Calculated properties

According to r2SCAN, monoclinic Zn2(BO3)(OH) in P2_1, no. 4 has an rms displacement of Zn along the a axis at 298 K of 0.115 angstrom, an rms displacement of Zn along the b axis at 298 K of 0.094 angstrom, a root-mean-square displacement of zinc along the c axis at 298 K of 0.120 angstrom, an rms displacement of H along the a axis at 298 K of 0.165 angstrom, an rms displacement of H along the b axis at 298 K of 0.184 angstrom and a root-mean-square displacement of hydrogen along the c axis at 298 K of 0.171 angstrom. At the r2SCAN level, Sr2TiIrO6 in C2/m shows an rms displacement of Ir along the a axis at 298 K of 0.049 angstrom, an rms displacement of Ir along the b axis at 298 K of 0.049 angstrom, a root-mean-square displacement of iridium along the c axis at 298 K of 0.048 angstrom, an rms displacement of O along the a axis at 298 K of 0.090 angstrom, an rms displacement of O along the b axis at 298 K of 0.095 angstrom and a root-mean-square displacement of oxygen along the c axis at 298 K of 0.091 angstrom. According to r²SCAN+U, CoSn(BO3)2 in R-3 has a root-mean-square displacement of oxygen along the c axis at 298 K of 0.083 angstrom and an rms displacement of O perpendicular to c at 298 K of 0.067 angstrom. According to r²SCAN+U, monoclinic calcium vanadium oxide (Ca5VO6) in C2/m, no. 12 has an rms displacement of Ca along the a axis at 298 K of 0.068 angstrom, an rms displacement of Ca along the b axis at 298 K of 0.068 angstrom, a root-mean-square displacement of calcium along the c axis at 298 K of 0.069 angstrom, an rms displacement of V along the a axis at 298 K of 0.067 angstrom, an rms displacement of V along the b axis at 298 K of 0.068 angstrom and a root-mean-square displacement of vanadium along the c axis at 298 K of 0.067 angstrom. According to r²SCAN+rVV10, orthorhombic Ba(OH)2·H2O in Pmc2_1, no. 26 has an rms displacement of Ba along the a axis at 298 K of 0.092 angstrom, an rms displacement of Ba along the b axis at 298 K of 0.113 angstrom, a root-mean-square displacement of barium along the c axis at 298 K of 0.113 angstrom, an rms displacement of O along the a axis at 298 K of 0.124 angstrom, an rms displacement of O along the b axis at 298 K of 0.134 angstrom and a root-mean-square displacement of oxygen along the c axis at 298 K of 0.152 angstrom. At the r2SCAN level, monoclinic gallium aluminum chromium sulfide (GaAl2CrS6) in C2/c, no. 15 shows an rms displacement of Cr along the a axis at 298 K of 0.079 angstrom, an rms displacement of Cr along the b axis at 298 K of 0.074 angstrom, a root-mean-square displacement of chromium along the c axis at 298 K of 0.071 angstrom, an rms displacement of S along the a axis at 298 K of 0.097 angstrom, an rms displacement of S along the b axis at 298 K of 0.089 angstrom and a root-mean-square displacement of sulfur along the c axis at 298 K of 0.083 angstrom. At the r2SCAN level, tetragonal Cu2BeSiSe4 in I-42m, no. 121 shows a root-mean-square displacement of copper along the c axis at 298 K of 0.112 angstrom, an rms displacement of Cu perpendicular to c at 298 K of 0.122 angstrom, a root-mean-square displacement of beryllium along the c axis at 298 K of 0.105 angstrom, an rms displacement of Be perpendicular to c at 298 K of 0.105 angstrom, a root-mean-square displacement of silicon along the c axis at 298 K of 0.085 angstrom and an rms displacement of Si perpendicular to c at 298 K of 0.085 angstrom. According to r²SCAN+rVV10, monoclinic ordered Cs0.4Li0.6I in C2/m, no. 12 has an rms displacement of I along the a axis at 298 K of 0.179 angstrom, an rms displacement of I along the b axis at 298 K of 0.187 angstrom and a root-mean-square displacement of iodine along the c axis at 298 K of 0.181 angstrom. At the r2SCAN level, trigonal strontium zirconium tungsten oxide (SrZrWO6) in P-31c, no. 163 shows a root-mean-square displacement of strontium along the c axis at 298 K of 0.080 angstrom, an rms displacement of Sr perpendicular to c at 298 K of 0.110 angstrom, a root-mean-square displacement of zirconium along the c axis at 298 K of 0.127 angstrom, an rms displacement of Zr perpendicular to c at 298 K of 0.085 angstrom, a root-mean-square displacement of tungsten along the c axis at 298 K of 0.103 angstrom and an rms displacement of W perpendicular to c at 298 K of 0.081 angstrom. According to r2SCAN, triclinic Li6CuB4O10 in P-1, no. 2 has an rms displacement of Li along the a axis at 298 K of 0.122 angstrom, an rms displacement of Li along the b axis at 298 K of 0.115 angstrom, a root-mean-square displacement of lithium along the c axis at 298 K of 0.109 angstrom, an rms displacement of Cu along the a axis at 298 K of 0.109 angstrom, an rms displacement of Cu along the b axis at 298 K of 0.089 angstrom and a root-mean-square displacement of copper along the c axis at 298 K of 0.072 angstrom. At the r²SCAN+rVV10 level, monoclinic Cd2As3I in C2/c, no. 15 shows an rms displacement of I along the a axis at 298 K of 0.122 angstrom, an rms displacement of I along the b axis at 298 K of 0.109 angstrom and a root-mean-square displacement of iodine along the c axis at 298 K of 0.180 angstrom. According to r2SCAN, orthorhombic CuMnSbS4 in Imma, no. 74 has an rms displacement of Sb along the a axis at 298 K of 0.100 angstrom, an rms displacement of Sb along the b axis at 298 K of 0.085 angstrom, a root-mean-square displacement of antimony along the c axis at 298 K of 0.095 angstrom, an rms displacement of S along the a axis at 298 K of 0.098 angstrom, an rms displacement of S along the b axis at 298 K of 0.097 angstrom and a root-mean-square displacement of sulfur along the c axis at 298 K of 0.100 angstrom. At the r2SCAN level, monoclinic calcium platinum scandium oxide (Ca2PtScO6) in P2_1/c, no. 14 shows an rms displacement of Ca along the a axis at 298 K of 0.084 angstrom, an rms displacement of Ca along the b axis at 298 K of 0.080 angstrom, a root-mean-square displacement of calcium along the c axis at 298 K of 0.087 angstrom, an rms displacement of Pt along the a axis at 298 K of 0.051 angstrom, an rms displacement of Pt along the b axis at 298 K of 0.049 angstrom and a root-mean-square displacement of platinum along the c axis at 298 K of 0.050 angstrom. At the r2SCAN level, stannite CZGSe in I-42m, no. 121 shows a root-mean-square displacement of selenium along the c axis at 298 K of 0.097 angstrom and an rms displacement of Se perpendicular to c at 298 K of 0.097 angstrom. At the r²SCAN+U level, hexagonal zinc manganese oxide (Zn2Mn3O8) in P6_3mc, no. 186 shows a root-mean-square displacement of zinc along the c axis at 298 K of 0.076 angstrom, an rms displacement of Zn perpendicular to c at 298 K of 0.071 angstrom, a root-mean-square displacement of manganese along the c axis at 298 K of 0.066 angstrom, an rms displacement of Mn perpendicular to c at 298 K of 0.053 angstrom, a root-mean-square displacement of oxygen along the c axis at 298 K of 0.077 angstrom and an rms displacement of O perpendicular to c at 298 K of 0.068 angstrom. At the r²SCAN+U level, rhombohedral cobalt(II) hexafluorosilicate (CoSiF6) in R-3, no. 148 shows a root-mean-square displacement of cobalt along the c axis at 298 K of 0.083 angstrom, an rms displacement of Co perpendicular to c at 298 K of 0.081 angstrom, a root-mean-square displacement of silicon along the c axis at 298 K of 0.072 angstrom, an rms displacement of Si perpendicular to c at 298 K of 0.077 angstrom, a root-mean-square displacement of fluorine along the c axis at 298 K of 0.104 angstrom and an rms displacement of F perpendicular to c at 298 K of 0.103 angstrom. At the r2SCAN level, tetragonal barium neodymium scandium oxide (BaNd2Sc2O7) in P4_2/mnm, no. 136 shows a root-mean-square displacement of barium along the c axis at 298 K of 0.078 angstrom, an rms displacement of Ba perpendicular to c at 298 K of 0.085 angstrom, a root-mean-square displacement of neodymium along the c axis at 298 K of 0.060 angstrom, an rms displacement of Nd perpendicular to c at 298 K of 0.068 angstrom, a root-mean-square displacement of scandium along the c axis at 298 K of 0.070 angstrom and an rms displacement of Sc perpendicular to c at 298 K of 0.058 angstrom. According to r²SCAN+U, rhombohedral FeIn(BO3)2 in R-3, no. 148 has a root-mean-square displacement of oxygen along the c axis at 298 K of 0.084 angstrom and an rms displacement of O perpendicular to c at 298 K of 0.067 angstrom. According to r²SCAN+U, beta-NiB4O7 has an rms displacement of Ni along the a axis at 298 K of 0.056 angstrom, an rms displacement of Ni along the b axis at 298 K of 0.067 angstrom, a root-mean-square displacement of nickel along the c axis at 298 K of 0.052 angstrom, an rms displacement of B along the a axis at 298 K of 0.056 angstrom, an rms displacement of B along the b axis at 298 K of 0.057 angstrom and a root-mean-square displacement of boron along the c axis at 298 K of 0.056 angstrom. According to r2SCAN, orthorhombic Ca5Ge2P6 in Pbam, no. 55 has an rms displacement of P along the a axis at 298 K of 0.088 angstrom, an rms displacement of P along the b axis at 298 K of 0.092 angstrom and a root-mean-square displacement of phosphorus along the c axis at 298 K of 0.089 angstrom. According to r2SCAN, trigonal SrGe4O9 in P321, no. 150 has a root-mean-square displacement of strontium along the c axis at 298 K of 0.147 angstrom, an rms displacement of Sr perpendicular to c at 298 K of 0.107 angstrom, a root-mean-square displacement of germanium along the c axis at 298 K of 0.068 angstrom, an rms displacement of Ge perpendicular to c at 298 K of 0.073 angstrom, a root-mean-square displacement of oxygen along the c axis at 298 K of 0.094 angstrom and an rms displacement of O perpendicular to c at 298 K of 0.091 angstrom. According to r2SCAN, monoclinic Sr2TiO(PO4)2 in Cc, no. 9 has an rms displacement of Sr along the a axis at 298 K of 0.085 angstrom, an rms displacement of Sr along the b axis at 298 K of 0.085 angstrom, a root-mean-square displacement of strontium along the c axis at 298 K of 0.098 angstrom, an rms displacement of Ti along the a axis at 298 K of 0.071 angstrom, an rms displacement of Ti along the b axis at 298 K of 0.067 angstrom and a root-mean-square displacement of titanium along the c axis at 298 K of 0.073 angstrom. At the r2SCAN level, orthorhombic copper zinc platinum oxide (CuZnPtO4) in Imma, no. 74 shows an rms displacement of Cu along the a axis at 298 K of 0.074 angstrom, an rms displacement of Cu along the b axis at 298 K of 0.068 angstrom, a root-mean-square displacement of copper along the c axis at 298 K of 0.080 angstrom, an rms displacement of Zn along the a axis at 298 K of 0.081 angstrom, an rms displacement of Zn along the b axis at 298 K of 0.074 angstrom and a root-mean-square displacement of zinc along the c axis at 298 K of 0.078 angstrom. According to r2SCAN, tetragonal Ba3Sc2O5S in P4/mmm, no. 123 has a root-mean-square displacement of barium along the c axis at 298 K of 0.094 angstrom, an rms displacement of Ba perpendicular to c at 298 K of 0.087 angstrom, a root-mean-square displacement of scandium along the c axis at 298 K of 0.078 angstrom, an rms displacement of Sc perpendicular to c at 298 K of 0.067 angstrom, a root-mean-square displacement of oxygen along the c axis at 298 K of 0.110 angstrom and an rms displacement of O perpendicular to c at 298 K of 0.089 angstrom.